r²SCAN ΔSCF on r²SCAN+rVV10 geometries run on pristine Cu(111), surface Cu atom (bonded to 9 Cu, and to N of the adsorbate; 0.1 Å above the adsorbate-free surface's top heavy atom; one of 2 alike) beside the adsorbed product of the step NH3 → NH2* + H* (NH3 dissociates at a bond to H), adsorbed at an areal density of 1.14/nm² (remark: the product may have lower forms) finished: Cu 2p3/2 BE (vs. E_F, one-point calibration to experiment) = 932.48 eV, Cu 2p3/2 chemical shift referenced to the substrate's own Cu 2p3/2 line = -0.32 eV, Cu 2p3/2 BE shift from the substrate line (initial-state part only) = -0.14 eV, final-state component of the Cu 2p3/2 CLS (referenced to the substrate line) = -0.18 eV
PBEsol ΔSCF on r²SCAN+rVV10 geometries run on bare Ir(111), Cu atom (in C5H7CuO2; bonded to 2 O, and to 3 Ir of the surface) of the adsorbed product of the step Cu(acac)2 → Cu(acac)* + acac*, coverage 0.98 per nm² (remark: its lab check passed, but had no case like this; its calibration, in a metal, may not carry over; the product may have lower forms; less sure for a transition metal in a compound) finished: Cu 2p3/2 BE (vs. E_F, one-point calibration to experiment) = 931.76 eV
HSE06 ΔSCF on r²SCAN+rVV10 geometries run on bare Cu2O(111), surface Cu atom (bonded to O, and to C of the adsorbate; 0.6 Å below the adsorbate-free surface's top heavy atom) beside reacted Hf(MeCp)2Me(OMe) (split into C13H17HfO (on O) and CH3 (on Cu)), coverage 0.81 per nm² (remark: its lab check passed, but had no case like this; another termination may be more stable; the surface is metastable, as it has a lower form; includes a rearrangement of the slab; its calibration, in a metal, may not carry over; other products may be lower; less sure for a transition metal in a compound) finished: Cu 2p3/2 binding energy (referenced to the vacuum level of the adsorbate-free surface, calibrated to one measured line) = 937.43 eV